First-principles data

Crystal; Space group; Case; Method; Remark; Result
OH-terminated amorphous InGaZnO4 (6.9 OH nm⁻²); -; "Mo atom (in F6Mo; bonded to 6 F, and to O of the surface) of reacted MoF6 (turned into F6MoO (with O from the slab, on In and Zn)), surface concentration Γ = 0.86 nm⁻²"; r²SCAN+rVV10; "one small patch, and a learned potential made the glass; the surface is metastable, as it has a lower form; other products may be lower"; "Mo-F bond length (min) 1.85 Å; longest Mo–F bond length 2.07 Å; Mo–O bond length to the surface 1.66 Å; z coordinate relative to the highest non-hydrogen atom of the slab without adsorbate 1.2 Å"
gaseous [MnBr2]2; -; -; r²SCAN-D4//PBE0-D3(BJ); a ground state's spin is unsure; energy of the undecet relative to the singlet 10.5 kJ/mol
reaction RhCl(PF3)2(g) + 2 N2O(g) → Rh(s) + 2 POF3(g) + 1/2 Cl2(g) + 2 N2(g); -; -; r²SCAN+rVV10//rev-vdW-DF2; this method missed its lab check, putting depositions too far uphill; "electronic energy change of the reaction, ΔE -5.76 eV; ΔrG at 200 °C, pi = 1 bar for every gas -6.71 eV; ΔrG at 300 °C, pi = 1 bar for every gas -6.89 eV; ΔrG at 400 °C, pi = 1 bar for every gas -7.06 eV"
gas-phase reaction Hf(MeCp)2(CH3)2 + B(OH)(OSiH3)2 → Hf(OB(OSiH3)2)(MeCp)(CH3)2 + MeCpH; -; "second reactant: a molecular model of boron's hydroxyl; surface modeled: silica; MeCpH: 1-methylcyclopentadiene"; PBE0-D3(BJ)//ωB97X-D3(BJ); "not checked against measurements; part of the path wasn't followed, so the barrier may be higher"; ΔH‡ (298 K, singlet path, vs. separated reactants) 72.0 kJ/mol
HfZrO4; Pc; C on O's site next to a vacancy of O, polar orthorhombic phase, Hf and Zr in alternate (001) planes, charge 0, on the O site with 2 Zr at 2.03 to 2.16 Å and 1 Hf at 2.13 Å and the O site with 2 Zr at 2.04 to 2.16 Å and 1 Hf at 2.13 Å, atom: C with 2 Zr at 2.11 to 2.18 Å, 2 Hf at 2.20 to 2.32 Å and 2 O at 2.63 to 2.67 Å, part of the defect; HSE06 ΔSCF on r²SCAN geometries; such values missed their lab check; C 1s core-level binding energy shift relative to substitutional C on the O site in charge state -2 1.20 eV
gas-phase reaction AlMe3 → AlMe2 + Me; -; -; PBE0-D3(BJ); -; "reactant Al-C distance to the leaving group 1.958 Å; total Wiberg-Mayer bond index to the leaving ligand 0.82; relaxed force constant of the dissociating bond 225 N/m; sum of Bader atomic charges over the leaving ligand in the reactant -0.77 e; electronic bond dissociation energy without fragment relaxation 386 kJ/mol"
gaseous TaF5(OMe2); -; name: (dimethyl ether)pentafluorotantalum; binary-encounter-Bethe (BEB) theory on Hartree-Fock orbitals with an ωB97M-V threshold; "not checked against measurements; Hartree-Fock's electronic state may differ from DFT's"; "electron-impact ionization rate constant (Maxwellian EEDF, Te = 2 eV) 4e-17 m³/s; electron-impact ionization rate constant (Maxwellian EEDF, Te = 3 eV) 6e-16 m³/s; electron-impact ionization rate constant (Maxwellian EEDF, Te = 5 eV) 6.8e-15 m³/s; electron-impact ionization rate constant (Maxwellian EEDF, Te = 10 eV) 5.7e-14 m³/s"
monoclinic HfO2; P21/c; Na on Hf's site; HSE06; the host's gap may be too narrow; "charge-state transition level (+/0) referenced to the VBM 0.68 eV; charge-state transition level (+/0) under the CBM 5.00 eV; charge-state transition level (0/-) referenced to the VBM 1.44 eV; charge-state transition level (0/-) under the CBM 4.24 eV; charge-state transition level (-/3-) referenced to the VBM 1.62 eV; charge-state transition level (-/3-) under the CBM 4.06 eV"
amorphous SiO2 surface with an OH density of 4.1 nm⁻²; -; "(cyclopentadienyl)tris(dimethylamido)hafnium adsorbed on a full inhibitor layer of 1,2,4-triazole (bound by triazole + OH* → C2H2N3* + H2O; 3.4 per nm²), less one molecule per cell,, in-plane cell area 1.45 nm²"; transition-state theory on rev-vdW-DF2//r²SCAN+rVV10; "not checked against measurements; one patch of a glass that a learned potential made; the slab has a lower form; with estimated vibrations"; "Arrhenius Ea for molecular desorption at 250 °C 0.75 eV; log10(k_des/s⁻¹) for molecular desorption at 150 °C 10.2; log10(k_des/s⁻¹) for molecular desorption at 250 °C 11.9; log10(k_des/s⁻¹) for molecular desorption at 350 °C 13.1"
cyclo[C(CH2)CHCHCHCH]/HfSi(210) (Si termination, b < c < a); -; -; optB88-vdW//rev-vdW-DF2; the same calculation in rev-vdW-DF2 missed its lab check; "adsorption energy, with more negative values meaning stronger binding -2.45 eV; E_f (vs. CH4(g), H2(g)) 5.32 eV"
Al3Lu; Pm-3m; aluminum atoms randomly occupying lutetium lattice sites, 5.8 defects per 100 lattice sites, i.e. 23% of the Lu sublattice; PBEsol; -; "minimum interatomic distance r_min for Lu-Lu pairs 4.04 Å; closest Lu···Al contact 2.88 Å; minimum interatomic distance r_min for Al-Al pairs 2.80 Å"
polar orthorhombic (Pca21) ZrO2 with 12.5% Ce on the cation sites, the dopants filling adjacent cation planes in turn, normal to the b axis; -; variable-cell relaxation to zero stress, Zr28Ce4O64 supercell; PBEsol; -; "mean static dielectric constant at fixed strain 30.5; κ along the long axis a (static, fixed strain) 24.7; constant-strain static dielectric constant, b-axis component 31.4; εc at fixed strain (static, polar axis) 35.6"
monoclinic (P21/c) Hf0.75Zr0.25O2 with uncompensated vacancies on 1.56% of the O sites; -; stress-free, one quasi-random Hf24Zr8O63 cell; LDA; not checked against measurements; "shortest pseudocubic lattice parameter 5.055 Å; intermediate pseudocubic lattice parameter 5.155 Å; max(apc, bpc, cpc) 5.210 Å"
gas-phase reaction TaMe4 → TaMe3 + Me; -; -; CCSD(T)//PBE0-D3(BJ); a ground state's spin is unsure; bond dissociation energy at 298 K (as an enthalpy) 290.4 kJ/mol
the fifth intermediate in the aqueous cleavage of the Si-N bond of Si(NH2)2F-NHSiH3 (a cluster model of silicon nitride) by H3PO4; -; "6 further explicit waters, etchant at 1 mol/L, associative path; at this point: adduct"; B3LYP-D4/C-PCM; -; d(Si–N) for the bond to the leaving group 1.941 Å
the gas-phase ligand exchange Ru(C2H5)Cp(CO)2 + Al(CH3)3 → Ru(CH3)Cp(CO)2 + Al(C2H5)(CH3)2; -; -; PW6B95-D3(BJ)//ωB97X-D3(BJ); not checked against measurements; ΔHr(T = 298 K) 13.4 kJ/mol
Al(CH3)2BrCl* fragmentation step giving Al(CH3)BrCl* + CH3* on an Al3Sc(111) slab with an Al/Sc mixed termination; -; -; r²SCAN+rVV10//rev-vdW-DF2; this method puts whole depositions too far uphill; ΔEr (each adsorbed species calculated separately) -0.44 eV
pair of neutral Ti and Br atoms in vacuum; -; lowest-lying state found, rV(r)/(Z_1Z_2) in atomic units; scalar-relativistic r²SCAN; "not checked against measurements; r2SCAN's free Ti atom has a configuration that isn't the lowest in CCSD(T)"; "Coulomb screening factor for atoms 1.5 Å apart 0.00170; Coulomb screening factor for atoms 1.6 Å apart 0.000978; Coulomb screening factor for atoms 1.8 Å apart 3.88e-05; Coulomb screening factor for atoms 2 Å apart -0.000492; Coulomb screening factor for atoms 2.2 Å apart -0.000780"
transition state of the gas-phase protolysis Ru(C2H5)Cp(CO)2 + HCl → RuCpCl(CO)2 + C2H6; -; S = 0 pathway, step 1 of 2; ωB97X-D3(BJ); -; "r_H–C (bond formed during the reaction) 1.36 Å; bond order (Mayer) of the H–C bond formed on going from reactants to products 0.36"
gas-phase reaction BH2I → BH + HI; -; -; ωB97M-V//PBE0-D3(BJ); "not checked against measurements; the saddle lies below the separated products"; "enthalpy of activation at 298 K (one step) 402.6 kJ/mol; one-step Gibbs energy of the transition state relative to the reactants at 298 K and 1 bar 394 kJ/mol; one-step Gibbs energy of the transition state relative to the reactants at 500 K and 1 bar 388 kJ/mol; one-step Gibbs energy of the transition state relative to the reactants at 700 K and 1 bar 382 kJ/mol"
P42/nmc tetragonal HfO2, Ba on 9.38% of cation sites, compensating O vacancies on 4.69% of O sites; -; stress-free, Hf29Ba3O61 SQS supercell, one configuration; PBEsol; "the same calculation in r2SCAN+rVV10 missed its lab check; a more distorted form of the stress-free polar phase is lower; the tetragonal cell is distorted, and is tetragonal only on average"; ΔE relative to the polar Pca2_1 phase -67.4 meV per formula unit
P21/c monoclinic phase of Hf0.5Zr0.5O2 with Yb dopants at 6.25% of cation sites and charge-neutralizing O vacancies at 1.56% of sites; -; stress-free, Hf15Zr15Yb2O63 SQS supercell, one configuration; r²SCAN+rVV10; -; "Born effective charge Z* of Yb (average) 3.80 e; Born effective charge Z* of Hf (average) 5.14 e; Born effective charge Z* of Zr (average) 5.23 e; Born effective charge Z* of O (average) -2.59 e"
4H-carborundum; P63mc; H_i-Si_C pair, 4H polytype, charge 0, spin 1/2, on the hexagonal site of C, about Cs symmetry, nucleus: Si with 4 C at 1.87 to 1.89 Å, 6.48 Å from the atom with the most spin; PBEsol on HSE06 geometries; this charge is never the stable one; local spin population from Voronoi analysis 0.014 electrons
MFM capacitor at 0 V (ferroelectric: tetragonal P4mm KNbO3 (001), both electrodes: Ir (001)); -; 17 cation planes thick, ending in NbO2, fcc Ir strained to fit the film, abrupt single-domain model; LDA on r²SCAN+rVV10 geometries; "the same calculation in HSE06 missed its lab check; sensitive to the k-mesh; carriers spilled into the film in r2SCAN+rVV10, so barriers and fields reflect a pinned band edge, not the interface"; "conduction-band offset from the electrode Fermi level (P away from the interface) 0.11 eV; n-type SBH (polarization into the interface) -0.53 eV; p-type SBH (polarization away from the interface) 1.40 eV; Φp (P pointing toward the interface) 2.05 eV"